First-principles data

1. ordered Ga0.75Al0.25N (No. 215), biaxially strained by +0.8% in the (001) plane: DFT-r2SCAN crystallographic density Dx 5.389 g/cc, nearest-neighbor distance averaged over all atoms 1.919 angstrom, shortest bond length from N to its first coordination sphere 1.896 angstrom, longest N bond length in the first coordination shell 1.956 angstrom, perpendicular strain ε⊥ along the (001) normal -0.897 %
2. yttrium lutetium aluminum oxide Y2LuAlO (No. 123), P = 15 GPa: DFT-HSE06 (remark: without LO-TO splitting) highest phonon wavenumber at q = 0 (without LO–TO splitting) 538 cm^-1